* Be1 Ca1 Si1 (space group F-43m, No. 216): DFT-PBEsol mean electron mass 0.36 electron masses
* B1 ZrN, -1.6% biaxial strain in the (111) plane: LAK (remark: doubtful) energy relative to the unstrained cell 8.642 meV/atom
* Ir2 Ti1 Zn1 (space group P4/mmm, No. 123): WC volume 14 Å³ per atom
* F2 O1 Sc2 Se1 (space group R-3m, No. 166): hybrid DFT (HSE06) (remark: without LO-TO splitting) top optical phonon 635 cm⁻¹
* La2RuSe (space group R-3m): DFT (LDA) energy of formation -0.9 eV per atom
* As1 Li2 P1 Sr2 (space group P-6m2, No. 187): DFT-PBEsol static permittivity 24
* MgHg3S3Te (space group Pmn21): hybrid DFT (HSE06) lattice constant a 8.489 Å, lattice constant b 7.400 Å, lattice constant c 6.952 Å, density 6.463 g/cm³, mean distance to the nearest neighbour 2.545 Å
* Cu1 In1 Se2 (space group P3m1, No. 156): DFT (LDA) lowest optical phonon at the zone centre (negative if imaginary) 32.73 cm⁻¹
* Ca2 Ga1 N1 Ru1 (space group P4/mmm, No. 123): PET-OMat-S (machine-learned potential) elastic constant C44 42.85 GPa, Poisson's ratio (Hill average) 0.266, longitudinal speed of sound in a polycrystal 5.475 km/s, transverse speed of sound in a polycrystal 3.094 km/s, elastic Debye temperature 383.9 K
* Ti2CuAg3 (space group P-6m2), +1.5% biaxial strain in the (11-20) plane: hybrid DFT (HSE06) volume 16 Å³ per atom
* Mo5 Nb1 Pt2 (space group P-4m2, No. 115): hybrid DFT (HSE06) (remark: doubtful: it includes the strain energy of another functional's geometry) energy of formation -0.1 eV per atom
* Al2 N1 P1 (space group R3m, No. 160): DFT (r2SCAN) computed band gap 0.0 eV
* Ga1 Lu1 Nb2 O8 (space group Cm, No. 8): EV93 mean electronic relative permittivity 4.365, long-wavelength refractive index (mean over directions) 2.089
* CaTe (space group Pm-3m), at 1.5 GPa: PET-OMat-S+D3(BJ) (machine-learned potential) enthalpy relative to the NiAs type structure 209.4 meV/atom
* BaZrCo2 (space group P4/mmm): hybrid DFT (HSE06) lowest optical phonon at the zone centre (negative if imaginary) 67.55 cm⁻¹
* Cd1 Hg2 Te6 Zn3 (space group P3m1, No. 156): DFT-PBEsol energy of formation -0.3 eV per atom
* Be5STe4 (space group R3m): r²SCAN0 computed band gap 3.3 eV
* As1 Br3 Sb2 Sr6 (space group C2/m, No. 12): r²SCAN+D3(BJ) (remark: doubtful: it includes the strain energy of another functional's geometry) energy of mixing from Sr2SbBr and Sr2AsBr in the R-3m structure 3.932 meV/atom
* Mo1 P4 (space group C2/m, No. 12): rSCAN (remark: doubtful: it includes the strain energy of another functional's geometry) energy of formation -0.3 eV per atom
* Cu2 Ni1 Sc3 (space group Cmmm, No. 65), +1.5% biaxial strain in the (001) plane: hybrid DFT (HSE06) computed band gap 0.0 eV
* Be2Zn2Se3Te (space group R3m): DFT-PBEsol elastic Debye temperature 308.5 K
* As1 Bi1 In2 (space group I-42d, No. 122): DFT (r2SCAN) density 6.435 g/cm³, mean distance to the nearest neighbour 2.727 Å, lattice constant a 6.441 Å, lattice constant c 12.78 Å, mean distance from the In site to its 4 nearest neighbours 2.786 Å
* Ag2 Ga1 S4 Y1 (space group I-4, No. 82): HSE06+BSE refractive index at 589 nm with excitons 2.681
* F6 Hg1 Pt1 (space group R-3, No. 148): HLE17 computed smallest direct gap 2.413 eV